{"compound": "GaAl₂N₃", "space_group": "I4̄m2", "system": "uniaxial strain ε = +1.6% along [100]", "method": "DFT (r2SCAN)", "softest optical mode frequency at q = 0 (negative if unstable) [cm⁻¹]": 224.2, "κl,avg (300 K) [W m-1 K-1]": 122.6, "κL (⊥ c, 300 K) [W m-1 K-1]": 143.3, "isotopically pure lattice thermal conductivity κ_pure at 300 K, averaged over x, y and z [W m-1 K-1]": 128.3}
{"compound": "CdIn₂HfO₆", "space_group": "R3", "method": "DFT-PBEsol", "softest optical mode frequency at q = 0 (negative if unstable) [cm⁻¹]": 99.48, "⟨ε∞⟩": 4.939, "isotropically averaged refractive index n(λ → ∞)": 2.222, "ne − no": -0.085}
{"compound": "Ba₄SiP", "space_group": "P4/mmm", "method": "DFT-PBEsol", "softest optical mode frequency at q = 0 (negative if unstable) [cm⁻¹]": 33.81}
{"compound": "GaAl₂BAs₄", "space_group": "Pmm2", "method": "PET-OMat-S (machine-learned potential)", "softest optical mode frequency at q = 0 (negative if unstable) [cm⁻¹]": 70.10, "κl,avg (300 K) [W m-1 K-1]": 27.13, "isotopically pure lattice thermal conductivity κ_pure at 300 K, averaged over x, y and z [W m-1 K-1]": 27.46}
{"compound": "4H-Au", "space_group": "P63/mmc", "method": "PET-MAD-S 1.6 (machine-learned potential)", "softest optical mode frequency at q = 0 (negative if unstable) [cm⁻¹]": 30.42}
{"compound": "Eu₂CdBi₂", "space_group": "Cmc2₁", "method": "DFT-PBEsol", "softest optical mode frequency at q = 0 (negative if unstable) [cm⁻¹]": 32.47}
{"compound": "Cu₂GeS₃", "space_group": "Imm2", "system": "uniaxial strain ε = -0.75% along [010]", "method": "DFT-PBEsol", "softest optical mode frequency at q = 0 (negative if unstable) [cm⁻¹]": 67.99}
{"compound": "Al₄NP₂As", "space_group": "P4̄m2", "method": "DFT-PBEsol", "softest optical mode frequency at q = 0 (negative if unstable) [cm⁻¹]": 82.01}